Q: What does PBEsol ΔSCF on r2SCAN+rVV10 geometries give for a surface Mg atom (bonded to 5 O, and to N of the adsorbate; 0.1 Å above the adsorbate-free surface's top heavy atom; one of 2 alike) beside intact adsorbed SiH2(NHtBu)2 on bare MgO(100) (coverage 0.71 per nm²) (remark: its lab check passed, but had no case like this)?
A: The core-level Mg 2p3/2 binding-energy shift (relative to the substrate's own line) is 0.57 eV.